Calculated properties

[transition-state theory on optB88-vdW//r2SCAN+rVV10] a-SiO2 with a surface OH coverage of 4.1 per nm², reaction [C2H3O2]* + Hf(MeCp)2Me(OMe) → Me* + [C2H3O2]Hf(MeCp)2(OMe) (Hf(MeCp)2Me(OMe) = methoxo(methyl)bis(methylcyclopentadienyl)hafnium) at a full inhibitor layer of acetic acid (bound by AcOH + OH* → C2H3O2* + H2O; 3.4 per nm²), less one molecule per cell,, 10 Pa gas pressure, 1.45 nm² cell (remark: not checked against measurements; an unconfirmed saddle; one patch of a glass that a learned potential made; the slab has a lower form; with estimated vibrations): log10 of the rate constant of the reaction from the adsorbed state in s⁻¹ (250 °C) = -7.2